Ga2OSe2 [P-3m1]
functional: r²SCAN+rVV10
electron effective mass: 0.18 m_e

YSc2Se3I3 [#59]
functional: r²SCAN+rVV10
electron effective mass: 2.33 m_e